Calculated properties

Formula  Space group  Case  Method  Remark  Result
FrTlCl3  Fm-3m  Ga substituting for Tl (site 1 of 2), 1 in 8  HSE06  -  substitution energy -1.56 eV
tetragonal WO3  P4/ncc  Cd substituting for W, 1 in 8  LDA  -  net spin moment of the cell 0.043 μB; largest spin moment on one atom 0.007 μB
calcium tungsten oxide (CaWO₄)  #141  (100)-oriented surface, 7.4 Å thin film  r2SCAN+rVV10  -  electron affinity 2.91 eV
strontium technetium oxide (SrTcO₃)  #12  -  PBEsol+DMFT  -  largest lasting moment of a d shell in the paramagnet 0.000 μB; largest instantaneous moment of a d shell 1.678 μB
Sn5HgSe6  C2/m  (010) surface, 6.3 Å film  PET-OMat-S (machine-learned potential)  -  surface energy 0.44 J/m2
zirconium tin oxide (ZrSnO₄)  #15  (001)-oriented surface, 7.6 Å thin film  r2SCAN+rVV10  -  surface energy 1.50 J/m2
HfTaS₂Te₂  #156  -  rev-vdW-DF2  -  density of states within about 0.4 eV of the Fermi level 0.464 states/eV per atom
Ni₂AgCuIn₂ intermetallic  #156  (112̄0)-oriented surface, 8.7 Å thin film  MACE-MPA-0 (machine-learned potential)  -  surface energy 0.81 J/m2
chromium palladium telluride (Cr₂PdTe₆)  #162  two-dimensional structure, 1L  PBEsol+SOC  -  work function 4.95 eV
Mg₂Zr₂Zn intermetallic  #139  (001)-oriented surface, 10.3 Å thin film  HSE06  -  calculated band gap 0.00 eV
cobalt zirconium silicide (Co₆ZrSi₄)  #187  neutral Si-on-Co antisite (SiCo) (12-fold site), 33 atoms/cell  r2SCAN  -  density of states within about 0.4 eV of the Fermi level 0.573 states/eV per atom
V₄Mo₅ intermetallic  #139  (100)-oriented surface, 9.1 Å thin film  r2SCAN+SOC  -  density of states within about 0.2 eV of the Fermi level 1.302 states/eV per atom
scandium zinc germanide (ScZn₂Ge)  #123  -  r2SCAN  -  density of states within about 0.4 eV of the Fermi level 0.282 states/eV per atom
vanadium aluminum nitride (V₂AlN)  #166  (112̄0)-oriented surface, 8.6 Å thin film  PBEsol  -  work function 3.95 eV
Pt₄Zn₃Ga intermetallic  #139  (100)-oriented surface, 8.0 Å thin film  HISS  -  work function 4.73 eV
Ca₃Pd₂Au intermetallic  -  (110) thin film, t ≈ 7 Å, outermost Au atoms replaced with Ag  r2SCAN  -  work function 3.12 eV
ScMnPt2  P4/mmm  -  MS-B86bl  -  density of states within about 0.4 eV of the Fermi level 0.370 states/eV per atom; spin polarisation near the Fermi level -66.83 %; largest spin moment on one atom 3.825 μB
cesium silver lead chloride (Cs₂AgPbCl₆)  #87  neutral Ag-on-Cl antisite (AgCl), relative to the pure elements, supercell of 40 atoms  HSE06  doubtful: it includes the strain energy of another functional's geometry  formation energy 0.43 eV
Ga2S3  I41md  Ge substituting for Ga, 1 in 16  DD-r2SCANH  -  calculated gap between filled and empty levels 1.774 eV; net spin moment of the cell 1 μB; largest spin moment on one atom 0.203 μB
ordered ZrTe₀.₅Se₀.₅  #26  -  PBEsol  -  bulk modulus 104 GPa
Mg8SiSn3  Pm-3m  (111) surface, 7.7 Å film  HSE06  -  mean distance to the nearest neighbour 2.766 Å; distance between the film's outermost nuclei 5.281 Å; shortest distance between two atoms 2.688 Å
Sc₄Pd₂AuGa intermetallic  #166  Sn dopant on a Ga site (SnGa), on 1 of 4 sublattice sites  r2SCAN  -  lattice constant a 4.724 Å; lattice constant c 23.30 Å; mean distance from the doped site to its 14 nearest neighbours 3.103 Å; change in volume per atom 1.200 %
orthorhombic MgSiN2  Pna21  Cl substituting for N (site 2 of 2), 1 in 16  optB88-vdW  doubtful: it includes the strain energy of another functional's geometry  substitution energy 5.26 eV
Sc₄Rh₃Cu intermetallic  #123  (110)-oriented surface, 6.7 Å thin film  r2SCAN+SOC  doubtful  density of states within about 0.2 eV of the Fermi level 0.542 states/eV per atom